crystal	case	method	remark	change in formation energy at a hydrostatic volume change of -1.5% (charge 0) [meV]	change in formation energy at a hydrostatic volume change of +1.5% (charge 0) [meV]	change in formation energy at -2% biaxial strain in the (001) plane (charge 0) [meV]	change in formation energy at +2% biaxial strain in the (001) plane (charge 0) [meV]	change in formation energy at -1% strain under uniaxial stress along [100] (charge 0) [meV]	change in formation energy at +1% strain under uniaxial stress along [100] (charge 0) [meV]
m-hafnium oxide	tantalum–strontium defect pair ($\mathrm{Ta_{Hf}}$–$\mathrm{Sr_{Hf}}$), in its lowest form at each charge	HSE06	the supercell may bias an open shell's anisotropy; not checked against measurements	178	-213	308	-339	24	-35